First-principles data

With DFT-r2SCAN, we obtain for tetragonal lanthanum nickel palladium antimonide (La₂NiPd₃Sb₄) [#115] an unsigned quadrupole coupling constant (QCC) of Ni of 1.68 MHz and a highest nuclear quadrupole resonance frequency of nickel of 0.839 MHz.
With DFT-r2SCAN, we obtain for SrMnPdAs2 [I-4m2] an unsigned quadrupole coupling constant (QCC) of Mn of 13.9 MHz, a highest nuclear quadrupole resonance frequency of manganese of 3.69 MHz, an As-site Vzz of 13.3 ×10²¹ V/m², an asymmetry parameter of the electric field gradient at As of 0.78, an unsigned quadrupole coupling constant (QCC) of As of 100 MHz and a highest nuclear quadrupole resonance frequency of arsenic of 54.8 MHz.
Calculations on rhombohedral potassium barium iridium oxide (K₃Ba₃IrO₈) [#166] with DFT-r2SCAN yield an unsigned quadrupole coupling constant (QCC) of Ba of 158 MHz and a highest nuclear quadrupole resonance frequency of barium of 82.2 MHz.
With DFT-r2SCAN, we obtain for orthorhombic lanthanum ruthenium aluminum carbide (LaRu₂AlC) [#63] an unsigned quadrupole coupling constant (QCC) of Ru of 34.4 MHz, a highest nuclear quadrupole resonance frequency of ruthenium of 9.35 MHz, an Al-site Vzz of 1.96 ×10²¹ V/m², an asymmetry parameter of the electric field gradient at Al of 0.05, an unsigned quadrupole coupling constant (QCC) of Al of 6.94 MHz and a highest nuclear quadrupole resonance frequency of aluminum of 2.08 MHz.
Calculations on monoclinic RbNaSO₄ [#11] with DFT-r2SCAN yield an unsigned quadrupole coupling constant (QCC) of Na of 2.86 MHz, a highest nuclear quadrupole resonance frequency of sodium of 1.44 MHz, a S-site Vzz of 1.08 ×10²¹ V/m², an asymmetry parameter of the electric field gradient at S of 0.18, an unsigned quadrupole coupling constant (QCC) of S of 1.82 MHz and a highest nuclear quadrupole resonance frequency of sulfur of 0.914 MHz.
Calculations on BaNiPuS3 [Cmcm] with DFT-r2SCAN yield an unsigned quadrupole coupling constant (QCC) of Ni of 10.9 MHz and a highest nuclear quadrupole resonance frequency of nickel of 5.77 MHz.
With r2SCAN+rVV10, we obtain for monoclinic (SBr₃)(AsF₆) [#14] an unsigned quadrupole coupling constant (QCC) of S of 25.7 MHz and a highest nuclear quadrupole resonance frequency of sulfur of 12.9 MHz.
Calculations on Na2LiNi3O6 [P-1] with r2SCAN+U yield an unsigned quadrupole coupling constant (QCC) of Li of 0.116 MHz and a highest nuclear quadrupole resonance frequency of lithium of 0.064 MHz.
With r2SCAN+rVV10, we obtain for monoclinic thallium lanthanum bismuth selenide (Tl₂LaBiSe₄) [#10] an unsigned quadrupole coupling constant (QCC) of Bi of 54.1 MHz and a highest nuclear quadrupole resonance frequency of bismuth of 8.54 MHz.
Calculations on orthorhombic intermetallic Ta₂NbPt₃ [#51] with DFT-r2SCAN yield an unsigned quadrupole coupling constant (QCC) of Nb of 23.1 MHz and a highest nuclear quadrupole resonance frequency of niobium of 3.77 MHz.
Calculations on Ba2GeO2Te2 [P21/m] with r2SCAN+rVV10 yield an unsigned quadrupole coupling constant (QCC) of O of 4.56 MHz and a highest nuclear quadrupole resonance frequency of oxygen of 1.37 MHz.
Calculations on tetragonal lithium lanthanum rhodium arsenide (LiLa₂Rh₄As₃) [#115] with DFT-r2SCAN yield an unsigned quadrupole coupling constant (QCC) of La of 27.7 MHz and a highest nuclear quadrupole resonance frequency of lanthanum of 5.93 MHz.
With DFT-r2SCAN, we obtain for hexagonal palladium chromium sulfide (PdCrS₂) [#194] an unsigned quadrupole coupling constant (QCC) of S of 2.51 MHz and a highest nuclear quadrupole resonance frequency of sulfur of 1.25 MHz.
Calculations on tetragonal intermetallic Zr₂NbAu [#123] with DFT-r2SCAN yield an unsigned quadrupole coupling constant (QCC) of Nb of 75.7 MHz and a highest nuclear quadrupole resonance frequency of niobium of 12.6 MHz.
With r2SCAN+U, we obtain for Cs2UBr2Cl4 [I4/mmm] an unsigned quadrupole coupling constant (QCC) of Br of 44.8 MHz, a highest nuclear quadrupole resonance frequency of bromine of 22.4 MHz, a Cl-site Vzz of 2.15 ×10²¹ V/m², an asymmetry parameter of the electric field gradient at Cl of 0.41, an unsigned quadrupole coupling constant (QCC) of Cl of 4.24 MHz and a highest nuclear quadrupole resonance frequency of chlorine of 2.18 MHz.
Calculations on trigonal rubidium lead bismuth antimonide (Rb₂Pb₂BiSb) [#156] with r2SCAN+rVV10 yield an unsigned quadrupole coupling constant (QCC) of Sb of 209 MHz and a highest nuclear quadrupole resonance frequency of antimony of 62.6 MHz.